At the EAM (force field) level, bcc Nb (-0.75% biaxial strain in the (001) plane) shows an energy relative to the unstrained structure of 1.498 meV per atom and a ⟨σ_∥⟩ (tension positive) of -1.801 GPa. At the rev-vdW-DF2 level, Mo4S4SeTe3 (P3m1, #156) (-0.5% biaxial strain in the (0001) plane) shows an energy relative to the unstrained structure of 0.752 meV per atom and a ⟨σ_∥⟩ (tension positive) of -1.051 GPa. At the DFT (PBE) level, LaAgPb5 (P4/mmm, #123) (-0.75% biaxial strain in the (001) plane) (remark: doubtful) shows an energy relative to the unstrained structure of 0.539 meV per atom. At the DFT (PBE) level, Sn2GeSi5 (Cm, #8) (+0.8% uniaxial strain along [001]) shows an energy relative to the unstrained structure of 0.423 meV per atom and a uniaxial stress (tension positive) of 0.705 GPa. At the PET-MAD-S 1.6 (machine-learned potential) level, W3Mo2 (C2/m, #12) (+1.5% shear strain between [001] and [010]) shows an energy relative to the unstrained structure of 1.186 meV per atom and a τ_shear of 1.619 GPa. According to PET-MAD-S 1.6 (machine-learned potential), WAl5 (P6322, #182) (+0.8% uniaxial strain along [0001]) has an energy relative to the unstrained structure of 0.662 meV per atom and a uniaxial stress (tension positive) of 1.817 GPa. According to r2SCAN+D3(BJ), SnSSe (P-3m1) (-2.4% biaxial strain in the (0001) plane) has an energy relative to the unstrained structure of 13.83 meV per atom and a ⟨σ_∥⟩ (tension positive) of -3.905 GPa. According to DFT (r2SCAN), Cd6Se5Te (Cm, #8) (+2.25% biaxial strain in the (010) plane, other dimensions held) (remark: doubtful) has an energy relative to the unstrained structure of 8.955 meV per atom. According to DFT (PBEsol), Y3Si6N11 (P4bm) (-1% biaxial strain in the (001) plane) has an energy relative to the unstrained structure of 2.857 meV per atom and a ⟨σ_∥⟩ (tension positive) of -3.748 GPa. According to MACE-MPA-0 (machine-learned potential), WMoCo6 (P-6m2, #187) (-2% uniaxial strain along [11-20]) has an energy relative to the unstrained structure of 5.893 meV per atom and a uniaxial stress (tension positive) of -8.309 GPa. At the MACE-MPA-0 (machine-learned potential) level, Sr3ZrTi2O9 (P4/mmm, #123) (+2% biaxial strain in the (110) plane, other dimensions held) shows an energy relative to the unstrained structure of 12.11 meV per atom and a ⟨σ_∥⟩ (tension positive) of 7.019 GPa. At the DFT-LDA level, SnSiO4 (Cmmm, #65) (+1% biaxial strain in the (001) plane, other dimensions held) shows an energy relative to the unstrained structure of 3.163 meV per atom and a ⟨σ_∥⟩ (tension positive) of 5.134 GPa. According to DFT (PBEsol), Li7SbO6 (R3, #146) (+1.2% shear strain between [1-100] and [11-20]) has an energy relative to the unstrained structure of 0.208 meV per atom and a τ_shear of 0.610 GPa. According to DFT (PBEsol), cubic CdS (F-43m, #216) (-0.5% biaxial strain in the (110) plane) has an energy relative to the unstrained structure of 0.488 meV per atom and a ⟨σ_∥⟩ (tension positive) of -0.448 GPa. At the DFT (PBEsol) level, HfZrTi2O8 (Cm, #8) (-3% uniaxial strain along [010], other dimensions held) shows an energy relative to the unstrained structure of 10.37 meV per atom and a uniaxial stress (tension positive) of -8.360 GPa. According to DFT (PBE), MgPb2S2Se (Immm, #71) (-1.2% biaxial strain in the (001) plane) has an energy relative to the unstrained structure of 2.381 meV per atom and a ⟨σ_∥⟩ (tension positive) of -1.256 GPa. At the PET-OMAD-S (machine-learned potential) level, GaAl3 (C2/m, #12) (+3% biaxial strain in the (001) plane, other dimensions held) shows an energy relative to the unstrained structure of 13.45 meV per atom and a ⟨σ_∥⟩ (tension positive) of 4.035 GPa. At the PET-OMat-S (machine-learned potential) level, Pt2Ni2GeSi3 (P4mm, #99) (-2% biaxial strain in the (001) plane) shows an energy relative to the unstrained structure of 6.817 meV per atom and a ⟨σ_∥⟩ (tension positive) of -3.966 GPa. According to MACE-MPA-0 (machine-learned potential), PtNiSi2 (Pmc21, #26) (-1% uniaxial strain along [010]) has an energy relative to the unstrained structure of 0.615 meV per atom and a uniaxial stress (tension positive) of -1.448 GPa. At the PET-OMAD-S (machine-learned potential) level, ScPO4 (I-4, #82) (+1.6% biaxial strain in the (001) plane) shows an energy relative to the unstrained structure of 1.723 meV per atom and a ⟨σ_∥⟩ (tension positive) of 0.804 GPa. According to PET-MAD-S 1.6 (machine-learned potential), w-BN (+2% biaxial strain in the (0001) plane) has an energy relative to the unstrained structure of 14.30 meV per atom and a ⟨σ_∥⟩ (tension positive) of 18.77 GPa. At the DFT (PBE) level, Ba3HfSn2O9 (P4/mmm, #123) (-3% biaxial strain in the (001) plane) shows an energy relative to the unstrained structure of 28.27 meV per atom and a ⟨σ_∥⟩ (tension positive) of -10.71 GPa. According to PW91, hexagonal InN (+1% biaxial strain in the (11-20) plane) has an energy relative to the unstrained structure of 1.939 meV per atom and a ⟨σ_∥⟩ (tension positive) of 1.891 GPa. According to GFN1-xTB (tight binding), GeSi2N4 (P21/m, #11) (+0.5% biaxial strain in the (100) plane) has an energy relative to the unstrained structure of 0.577 meV per atom and a ⟨σ_∥⟩ (tension positive) of 1.556 GPa.